Calculated properties

r2SCAN+rVV10 predicts that C14H14MnN4O4 (Iba2, orthorhombic) has an average Mn Bader charge of 1.54 e, an average C Bader charge of 0.24 e, an average O Bader charge of -1.04 e, an average N Bader charge of -1.00 e and an average H Bader charge of 0.23 e.
r2SCAN+rVV10 predicts that the 121Sb Mössbauer spectrum of 0D cesium antimony iodide has a Sb IS vs. InSb of -8.05 mm/s, a Sb Mössbauer quadrupole coupling constant e²qQ of 1.60 mm/s, an electric field gradient (EFG) V_zz at antimony nuclei of -3.65 ×10²¹ V/m² and an EFG asymmetry parameter η at the Sb site of 0.00.
r2SCAN+U predicts that Cs3Co2F9 (C2/c, monoclinic) has a d_NN(Co–F) of 1.83 Å and a d_NN(Cs–F) of 3.07 Å.
r2SCAN meta-GGA gives Y3RhC4 (Immm, orthorhombic) an elastic stiffness constant C44 of 89.2 GPa, an elastic stiffness constant C55 of 96.1 GPa and an elastic stiffness constant C66 of 109 GPa.
r2SCAN+rVV10 gives K3TlPa2Se6 (C2/m, monoclinic) an average atomic basin volume of potassium from Bader analysis of 22.0 Å³, an average atomic basin volume of thallium from Bader analysis of 31.4 Å³, an average atomic basin volume of protactinium from Bader analysis of 22.1 Å³ and an average atomic basin volume of selenium from Bader analysis of 38.7 Å³.
r2SCAN+rVV10 predicts that Ba2Sn3Bi4 (P-1, triclinic) has a resistivity × MFP, worst axis of 40.1 ×10⁻¹⁶ Ω m².
r2SCAN+U predicts that Bi2CuIrO6 (P-1, triclinic) has an average Bi Bader charge of 1.97 e, an average Cu Bader charge of 1.10 e, an average Ir Bader charge of 1.72 e and an average O Bader charge of -1.13 e.
r2SCAN meta-GGA predicts that PtAg2Au6 (C2/m, monoclinic) has a D(E_F) of 0.29 per eV per atom.
r2SCAN meta-GGA predicts that Ca2Cu3AuGe4 (P-4m2, tetragonal) has an electric field gradient (EFG) V_zz at calcium nuclei of 0.88 ×10²¹ V/m², an EFG asymmetry parameter η at the Ca site of 0.16, an unsigned quadrupole coupling constant (QCC) of Ca of 0.869 MHz and a highest Ca NQR frequency of 0.186 MHz.
r2SCAN meta-GGA gives AgIn3Sn (Fmmm, orthorhombic) an unscreened Drude ħω_p of 6.45 eV, an unscreened plasma energy (minimum over polarisation directions) of 5.18 eV, an energy of the lowest plasmon mode of 11.04 eV, a negative of the ratio of the real to the imaginary part of the permittivity at 633 nm of 1.9, an α_s (opaque sample) of 15 % and a VLT (10 nm film) of 17 %.
r2SCAN+U predicts that KLiCeBr5 (C2/c) has a d_NN(Li–Br) of 2.52 Å, a d_NN(Ce–Br) of 2.91 Å and a d_NN(K–Br) of 3.28 Å.
r2SCAN meta-GGA gives Cs2ZnZr2F12·6H2O (P2_1/c, monoclinic) an electric field gradient (EFG) V_zz at cesium nuclei of 4.33 ×10²¹ V/m², an EFG asymmetry parameter η at the Cs site of 0.86, an unsigned quadrupole coupling constant (QCC) of Cs of 0.359 MHz, a highest Cs NQR frequency of 0.071 MHz, an electric field gradient (EFG) V_zz at zinc nuclei of 1.33 ×10²¹ V/m² and an EFG asymmetry parameter η at the Zn site of 0.95.
r2SCAN meta-GGA predicts that Ni2Si (Pnma) has an unscreened Drude ħω_p of 4.42 eV, an unscreened plasma energy (minimum over polarisation directions) of 4.24 eV, an energy of the lowest plasmon mode of 21.58 eV, a negative of the ratio of the real to the imaginary part of the permittivity at 633 nm of 0.06, an α_s (opaque sample) of 44 % and a VLT (10 nm film) of 28 %. When it is measured, the plasma energy is 2.4 eV (optical).
r2SCAN meta-GGA predicts that Tl2BeGeS4 (I-4) has an unsigned quadrupole coupling constant (QCC) of Ge of 14.7 MHz, a highest Ge NQR frequency of 2.44 MHz, an electric field gradient (EFG) V_zz at sulfur nuclei of 13.9 ×10²¹ V/m², an EFG asymmetry parameter η at the S site of 0.16, an unsigned quadrupole coupling constant (QCC) of S of 23.4 MHz and a highest S NQR frequency of 11.7 MHz.
r2SCAN+rVV10 predicts that BaBSe3 (P2_1/c, monoclinic) has an elastic stiffness constant C11 of 51.7 GPa, an elastic stiffness constant C12 of 20.4 GPa, an elastic stiffness constant C13 of 31.6 GPa, an elastic stiffness constant C22 of 40.1 GPa, an elastic stiffness constant C23 of 18.8 GPa and an elastic stiffness constant C33 of 36.4 GPa.
r2SCAN meta-GGA predicts that LaAu8Al4 (I4/mmm, tetragonal) has a real part ε_1 of the complex permittivity for 633 nm light of -14 and an imaginary part of the dielectric constant at a wavelength of 633 nm of 18.
r2SCAN meta-GGA gives Ba2ReO5 (Pnma, orthorhombic) an elastic stiffness constant C44 of 40.8 GPa, an elastic stiffness constant C55 of 36.7 GPa and an elastic stiffness constant C66 of 38.6 GPa.
r2SCAN meta-GGA gives YPd3Au4 (Immm, orthorhombic) a bulk elastic modulus of 144 GPa.
HSE06 hybrid DFT predicts that K3In3SnS8 (R-3m, rhombohedral) has a computed energy gap of 2.3 eV.
r2SCAN+SOC gives CrFe2Ni (Cmm2) a total spin magnetisation (μ₀M_spin) of 1.36 T.
r2SCAN meta-GGA gives Mg2InGa (P4/mmm) an In 5s electron count per atom (filled states) of 1.4, a barycentre of the filled part of the In 5s band referenced to the Fermi energy of -5.55 eV, an In 5p electron count per atom (filled states) of 2.8, a barycentre of the filled part of the In 5p band referenced to the Fermi energy of -3.17 eV, a Ga 4s electron count per atom (filled states) of 1.5 and a barycentre of the filled part of the Ga 4s band referenced to the Fermi energy of -5.86 eV.
r2SCAN meta-GGA gives K3Si(NO3)F6 (P6_3/mmc, hexagonal) a modulus of rigidity of 14.1 GPa, an elastic modulus (E) of 35.8 GPa, a Poisson ratio of 0.27, a mass per unit volume of 2.76 g/cm3, a bulk modulus B of 25.8 GPa and an elastic anisotropy (universal index) of 0.55.
r2SCAN meta-GGA predicts that SrPdAgGa2 (P4/nmm, tetragonal) has a D(E_F) of 0.49 per eV per atom.
r2SCAN+rVV10 shifted to the HSE06 gap gives CrPSe2S2 (C2/m, monoclinic) a refractive index extrapolated to infinite wavelength of 2.81, an electronic dielectric constant of 7.88, a refractive index n (λ = 589 nm) of 3.34, a long-wavelength birefringence of 0.409, a birefringence Δn at 589 nm of 0.776 and a threshold energy for direct absorption of 1 per micrometer of 1.97 eV.